GaScO3 [R32] | GGA-PBEsol | static dielectric constant 18.6
Zr2SrCaO6 [Pmm2] | r2SCAN+rVV10 (remark: doubtful: it includes the strain energy of another functional's geometry) | formation energy per atom -3.55 eV/atom
VCrS4 [P-6m2], (0001)-plane biaxial strain: +1.5%, cell clamped out of plane | LDA (remark: doubtful) | elastic strain energy 6.024 meV atom⁻¹ | mean in-plane normal stress in the tension-positive convention 3.942 GPa
YB6 [Pm-3m] | GGA-PBEsol | average volume per atom 9.7 A^3/atom
In4PSb3 [P-4m2] | r²SCAN | average volume per atom 32.7 A^3/atom
ZrHfSc4O10 [Amm2], -1% (001) biaxial strain | GGA-PBEsol | calculated direct gap Eg,dir 4.584 eV
NiSiF6 [P4/mmm] | LDA | average volume per atom 13.5 A^3/atom
Ru4Ge3Si [R3] | PET-MAD-S 1.6+D3(BJ) (machine-learned potential) | formation energy per atom -0.39 eV/atom